Calculated properties

AlRaGeH (space group Pmn21) by r2SCANh => formation energy -0.5 eV/atom